DFT results

Calculations on MoF5(a) → MoF4(a) + F(a) on the Mo(110) surface with a preadsorbed boron density of 23.2 atoms/nm² (supercell area of 1.12 nm²) with harmonic transition-state theory on r²SCAN+rVV10//rev-vdW-DF2 (remark: the same calculation in rev-vdW-DF2 missed its lab check on clean surfaces' barriers; the saddle has no imaginary mode on a rigid slab) yield a log₁₀ of the surface reaction probability per collision from the gas phase at 300 °C of 0.0.
With harmonic transition-state theory on r²SCAN+rVV10//rev-vdW-DF2, we obtain for the reaction Ru(C6H6)(chd)* → Ru(chd)* + C6H6* on Ru(0001) precovered with 10.1 H per nm² (1.59 nm² cell, chd: 1,3-cyclohexadiene) (remark: the same calculation in rev-vdW-DF2 missed its lab check on clean surfaces' barriers; the search may have missed a lower arrangement of the layer; the path may rise further; any barrier to entering the layer is left out; only an estimate, as no saddle converged; may be too fast, as any rise to the separated fragments isn't counted) a log10(reaction probability per collision from the gas) at 300 °C, site blocking by the layer ignored of 0.0.
With harmonic transition-state theory on optB88-vdW//rev-vdW-DF2, we obtain for the bond scission of adsorbed AlH2F that gives AlHF* and H* on rhodium (111) (remark: the same calculation in rev-vdW-DF2 missed its lab check on barriers) a log₁₀ of the surface reaction probability per collision from the gas phase at 300 °C of 0.0.
Calculations on the reaction cyclo[CH2CH2CH2CH2CH2CH2]* → cyclo[CH2CH2CH2CH2CH2CH]* + H* on Al-terminated γ-TiAl(110) with harmonic transition-state theory on RPBE//rev-vdW-DF2 yield a log₁₀ of the surface reaction probability per collision from the gas phase at 300 °C of -18.6.
Calculations on O2(ads) → 2 O(ads) on Ir(111) with 9.7 preadsorbed O atoms per nm² (supercell area of 1.03 nm²) with harmonic transition-state theory on RPBE//rev-vdW-DF2 (remark: the barrier may be too high, as the path starts above the reactants' lowest state; the layer rearranges into a higher form than its reference, and a lower one may exist; the search may have missed a lower arrangement of the layer; any barrier to entering the layer is left out) yield a log10(reaction probability per collision from the gas) at 300 °C, site blocking by the layer ignored of -11.1.
Calculations on AlH(CH3)2* dissociation to Al(CH3)2* and H* on the Al/Sc-terminated Al3Sc(111) surface at a preadsorbed Al coverage of 16.4 nm⁻² (supercell area of 1.16 nm²) with harmonic transition-state theory on r²SCAN+rVV10//rev-vdW-DF2 (remark: the same calculation in rev-vdW-DF2 missed its lab check on clean surfaces' barriers; the barrier may be too high, as the path starts above the reactants' lowest state; counts from the reactant's rearranged layer) yield a log₁₀ of the surface reaction probability per collision from the gas phase at 300 °C of 0.0.
Calculations on the reaction Al(CH3CH(CH2)CH3)3* → Al(CH3CH(CH2)CH3)2* + CH3CH(CH2)CH3* on Al-terminated θ-CuAl2(001) precovered with 1.1 acac per nm² (1.83 nm² cell, acac: acetylacetonate) with harmonic transition-state theory on optB88-vdW//rev-vdW-DF2 (remark: the same calculation in rev-vdW-DF2 missed its lab check on clean surfaces' barriers; the barrier may be too high, as the path starts above the reactants' lowest state; the layer rearranges into a higher form than its reference, and a lower one may exist; may be too fast, as any rise to the separated fragments isn't counted) yield a log10(reaction probability per collision from the gas) at 300 °C, site blocking by the layer ignored of 0.0.
Calculations on the reaction MoOCl4* → MoOCl3* + Cl* on Si-terminated tetragonal MoSi2(112) precovered with 19.4 Mo per nm² (1.24 nm² cell) with harmonic transition-state theory on RPBE//rev-vdW-DF2 (remark: the saddle has no imaginary mode on a rigid slab; an earlier saddle may be higher; may be too fast, as any rise to the separated fragments isn't counted) yield a log₁₀ of the surface reaction probability per collision from the gas phase at 300 °C of 0.0.
With harmonic transition-state theory on rev-vdW-DF2, we obtain for the reaction Ni(iPr-amd)2* → Ni(CH3CH(CH3)NC(CH2)NCH(CH3)CH3)(iPr-amd)* + H* on Ni/Si-terminated NiSi(111) precovered with 2.6 Si per nm² (1.54 nm² cell, iPr-amd: N,N'-diisopropylacetamidinate) (remark: this method missed its lab check on clean surfaces' barriers; may be too fast, as any rise to the separated fragments isn't counted) a log₁₀ of the surface reaction probability per collision from the gas phase at 300 °C of -0.8.
With harmonic transition-state theory on rev-vdW-DF2, we obtain for the reaction Al(CH3CH(CH2)CH3)3* → Al(CH3CH(CH2)CH3)2* + CH3CH(CH2)CH3* on Al/Ni-terminated NiAl(110) precovered with 1.8 (Cp) per nm² (supercell area of 1.64 nm²) (remark: this method missed its lab check on clean surfaces' barriers; the saddle has no imaginary mode on a rigid slab; getting through the layer probably has a higher barrier; may be too fast, as any rise to the separated fragments isn't counted) a log10(reaction probability per collision from the gas) at 300 °C, site blocking by the layer ignored of -1.3.
With harmonic transition-state theory on optB88-vdW//rev-vdW-DF2, we obtain for AlH(CH3)Cl(ads) → AlH(CH3)(ads) + Cl(ads) on IrAl(110) with mixed Al/Ir termination (remark: the same calculation in rev-vdW-DF2 missed its lab check on barriers) a log₁₀ of the surface reaction probability per collision from the gas phase at 300 °C of 0.0.
Calculations on the reaction Ru(acac)2(CO)2* → Ru(CH3C(O)CC(CH3)O)(acac)(CO)2* + H* on Al-terminated RuAl(100) precovered with 1.9 acac per nm² (1.61 nm² cell, acac: acetylacetonate) with harmonic transition-state theory on r²SCAN+rVV10//rev-vdW-DF2 (remark: the same calculation in rev-vdW-DF2 missed its lab check on clean surfaces' barriers; the barrier may be too high, as the path starts above the reactants' lowest state; any barrier to entering the layer is left out; may be too fast, as any rise to the separated fragments isn't counted) yield a log10(reaction probability per collision from the gas) at 300 °C, site blocking by the layer ignored of 0.0.
Calculations on the reaction SiH3OC(CH3)(CHC(CH3)(O))* → SiH2OC(CH3)(CHC(CH3)(O))* + H* on Sc/Si-terminated ScSi(010) (axes c < a < b) with harmonic transition-state theory on RPBE//rev-vdW-DF2 (remark: it probably has a faster way to split) yield a log₁₀ of the surface reaction probability per collision from the gas phase at 300 °C of 0.0.